pristine Cu(111) compared with an amorphous Si$_{3}$N$_{4}$ surface carrying 4.3 NH$_{2}$ and 4.3 NH groups per nm², initial uptake of isopropoxodimethylaluminium with no inhibitor, precursor gas at 10 Pa / transition-state theory on optB88-vdW//r²SCAN+rVV10 (no better than guessing on published processes) (remark: r2SCAN+rVV10 missed its lab check on sticking probabilities; first steps on ideal surfaces, not a film's selectivity; one patch of a glass that a learned potential made; the slab has a lower form; this approach missed its lab check on selectivity; uptake on Cu(111) may be too high) / log10 of the relative uptake rate on Cu(111) versus Si$_{3}$N$_{4}$ at 150 °C -0.1 / log10 of the relative uptake rate on Cu(111) versus Si$_{3}$N$_{4}$ at 250 °C -0.6